Simulation summary

formula & case & method & remark & result \\
\hline
parallel-plate capacitor of wurtzite-type AlN(0001) with both Pd(110) plates grounded & monodomain ferroelectric 8 cation layers thick, fcc Pd strained to be commensurate with it, sharp interfaces, layers indexed from the interface where P points into the film & r2SCAN+rVV10 & not checked against measurements & mean net Bader charge on the cations of cation layer 7 2.39 e; mean net Bader charge on the cations of cation layer 8 2.30 e \\
short-circuited Ir(111)/Pca2_1-Hf$_{0.5}$Zr$_{0.5}$O$_2$(001)/Ir(111) heterostructure & 8-cation-layer ordered-alloy film, fcc Ir coherently strained to it, single domain, atomically abrupt interfaces, cubic fluorite as the polarization reference, P pointing from layer 1 to the last layer & r2SCAN+rVV10 & not checked against measurements; the electrode is strained by up to 6.7% & mean net Bader charge on the cations of cation layer 7 2.67 e; mean net Bader charge on the cations of cation layer 8 2.50 e \\
orthorhombic (Pca2_1) Hf$_{0.5}$Zr$_{0.5}$O$_2$(001) ferroelectric capacitor with C-terminated TiC(111) electrodes at zero bias & 8 cation planes thick, ordered alloy, rock-salt TiC strained to fit the film, single domain, polarization counted from cubic fluorite, planes counted from the interface that the polarization points away from & r2SCAN+rVV10 & not checked against measurements; an electrode reconstructed; an interface reacted & mean net Bader charge on the cations of cation layer 7 2.66 e; mean net Bader charge on the cations of cation layer 8 2.50 e \\
polar tetragonal (P4mm) KNbO$_3$(001) slab between the (001) faces of two short-circuited platinum electrodes & 17 cation planes thick, ending in KO, fcc Pt strained to fit the film, abrupt single-domain model, planes counted from the interface that the polarization points away from & r2SCAN+rVV10 & not checked against measurements & mean net Bader charge on the cations of cation layer 7 0.83 e; mean net Bader charge on the cations of cation layer 8 2.86 e; mean net Bader charge on the cations of cation layer 9 0.83 e; mean net Bader charge on the cations of cation layer 10 2.86 e; mean net Bader charge on the cations of cation layer 11 0.83 e; mean net Bader charge on the cations of cation layer 12 2.86 e \\
orthorhombic (Pca2_1) Hf$_{0.5}$Zr$_{0.5}$O$_2$(001) ferroelectric capacitor with Zr-terminated ZrN(111) electrodes at zero bias & 8 cation planes thick, ordered alloy, rock-salt ZrN strained to fit the film, abrupt single-domain model, polarization counted from cubic fluorite, planes counted from the interface that the polarization points away from & r2SCAN+rVV10 & not checked against measurements; the electrode is strained by up to 6.7% & mean net Bader charge on the cations of cation layer 7 2.63 e; mean net Bader charge on the cations of cation layer 8 1.87 e \\
tetragonal P4mm PbTiO$_3$(001) slab between two Rh-terminated RhAl(001) contacts held at the same potential & 16 cation planes thick, ending in TiO2 below and PbO above, CsCl-type RhAl strained to fit the film, abrupt single-domain model, polarized toward the top interface, planes counted from the interface that the polarization points away from & r2SCAN+rVV10 & not checked against measurements; the electrode is strained by up to 7.8% & mean net Bader charge on the cations of cation layer 7 2.29 e; mean net Bader charge on the cations of cation layer 8 1.43 e; mean net Bader charge on the cations of cation layer 9 2.29 e; mean net Bader charge on the cations of cation layer 10 1.43 e; mean net Bader charge on the cations of cation layer 11 2.29 e; mean net Bader charge on the cations of cation layer 12 1.43 e \\
short-circuited Ir(111)/Pca2_1-ZrO$_2$(001)/Ir(111) heterostructure & 8 cation planes thick, fcc Ir strained to fit the film, abrupt single-domain model, polarization counted from cubic fluorite, planes counted from the interface that the polarization points away from & r2SCAN+rVV10 & not checked against measurements; the electrode is strained by up to 6.2% & mean net Bader charge on the cations of cation layer 7 2.68 e; mean net Bader charge on the cations of cation layer 8 2.48 e \\
a shorted capacitor of wurtzite Al0.67Sc0.33N (0001) between Al(111) electrodes & 8 cation planes thick, ordered alloy with zigzag chains of the rarer cation, fcc Al strained to fit the film, abrupt single-domain model, with 1/3 N removed and 1/3 O added for each outermost cation at its top interface, polarized away from the top interface, planes counted from the interface that the polarization points away from & r2SCAN+rVV10 & not checked against measurements & mean net Bader charge on the cations of cation layer 7 2.23 e; mean net Bader charge on the cations of cation layer 8 2.05 e \\
a shorted capacitor of polar (Pca21) HfO2 (001) between Ru(0001) electrodes & 8 cation planes thick, hcp Ru strained to fit the film, abrupt single-domain model, polarization counted from cubic fluorite, planes counted from the interface that the polarization points away from & r2SCAN+rVV10 & not checked against measurements; the electrode is strained by up to 6.4% & mean net Bader charge on the cations of cation layer 7 2.65 e; mean net Bader charge on the cations of cation layer 8 2.42 e \\
short-circuited Mo(110)/Pca2_1-Hf$_{0.5}$Zr$_{0.5}$O$_2$(001)/Mo(110) heterostructure & 8 cation planes thick, ordered alloy, bcc Mo strained to fit the film, abrupt single-domain model, polarization counted from cubic fluorite, polarized from bottom to top, with one O vacancy in the outermost layer at the top interface, one per 79 Å², neutral cell, planes counted from the interface that the polarization points away from & r2SCAN+rVV10 & not checked against measurements & mean net Bader charge on the cations of cation layer 7 2.66 e; mean net Bader charge on the cations of cation layer 8 2.21 e \\
metal–ferroelectric–metal stack (P4mm BaTiO$_3$ (001) film, TiC (001) electrodes, short-circuited) & 17 cation planes thick, ending in TiO2, rock-salt TiC strained to fit the film, abrupt single-domain model, planes counted from the interface that the polarization points away from & r2SCAN+rVV10 & not checked against measurements; the electrode is strained by up to 8.2% & mean net Bader charge on the cations of cation layer 7 2.30 e; mean net Bader charge on the cations of cation layer 8 1.56 e; mean net Bader charge on the cations of cation layer 9 2.30 e; mean net Bader charge on the cations of cation layer 10 1.56 e; mean net Bader charge on the cations of cation layer 11 2.30 e; mean net Bader charge on the cations of cation layer 12 1.56 e \\
Ru(0001)/w-ZnO(0001)/Ru(0001) junction in short circuit & 8 cation planes thick, hcp Ru strained to fit the film, abrupt single-domain model, planes counted from the interface that the polarization points away from & r2SCAN+rVV10 & not checked against measurements & mean net Bader charge on the cations of cation layer 7 1.26 e; mean net Bader charge on the cations of cation layer 8 1.01 e \\